First-principles data

Within r²SCAN, Tm5Ir19P12 (#189) (remark: 4f moments left out) is found to have a magnetic moment of 0.00 μ_B/atom.
V4AlSn (#65) was studied in r²SCAN, where its magnetic moment equals 0.00 μ_B/atom.
Zr2CoCuSn2 (#122) was studied in r²SCAN, where its magnetic moment equals 0.00 μ_B/atom.
Within r²SCAN, Sr4Nb3O10 (I4/mmm) is found to have a magnetic moment of 0.00 μ_B/atom.
Within r²SCAN+rVV10, Zn2Si2AsP3 (#5) is found to have a magnetic moment of 0.00 μ_B/atom.
1:2 ordered perovskite barium magnesium tantalate was studied in r²SCAN, where its magnetic moment equals 0.00 μ_B/atom.
Mn3GaC (Pm-3m) was studied in r²SCAN, where its magnetic moment equals 0.00 μ_B/atom. Measurements on it find a saturation moment per atom of 0.852 μB (cubic perovskite, ferromagnetic cubic phase).
SrIBr2 (C2/m) was studied in r²SCAN+rVV10, where its magnetic moment equals 0.00 μ_B/atom.
Within r²SCAN, HfTi5N6 (C2/m) is found to have a magnetic moment of 0.00 μ_B/atom.
Within r²SCAN, cadmium selenate (CdSeO4) (#216) is found to have a magnetic moment of 0.00 μ_B/atom.
Within r²SCAN, Zr2ReIn (#123) is found to have a magnetic moment of 0.00 μ_B/atom.
CuAlSnSe4 (#82) was studied in r²SCAN, where its magnetic moment equals 0.00 μ_B/atom.
Within r²SCAN, CaGe3 (#139) is found to have a magnetic moment of 0.00 μ_B/atom.
Within r²SCAN+rVV10, wurtz-stannite Li2CdGeS4 is found to have a magnetic moment of 0.00 μ_B/atom.
Hf7ZrO16 (#2) was studied in r²SCAN, where its magnetic moment equals 0.00 μ_B/atom.
NaCu3F7 (#15) was studied in r²SCAN+U+rVV10, where its magnetic moment equals 0.00 μ_B/atom.
Within r²SCAN, CeCo2Zn (P63/mmc) is found to have a magnetic moment of 0.00 μ_B/atom.
Within r²SCAN, Ta2V3B6 (#65) is found to have a magnetic moment of 0.00 μ_B/atom.
Within r²SCAN, Sr5Mn5O13 (#83) is found to have a magnetic moment of 0.00 μ_B/atom.
Within LAK, Li2CaP2 (I4/mmm) is found to have a magnetic moment of 0.00 μ_B/atom.
MgAl10O16 (P2/m) was studied in r²SCAN, where its magnetic moment equals 0.00 μ_B/atom.
Li2CrF6 (#14) was studied in r²SCAN+U (remark: the magnetic order is undecided), where its magnetic moment equals 0.22 μ_B/atom.
Mn2SbO2(AsO4) (#62) was studied in r²SCAN+U, where its magnetic moment equals 0.00 μ_B/atom.
Within r²SCAN, ferroelectric RDP is found to have a magnetic moment of 0.00 μ_B/atom.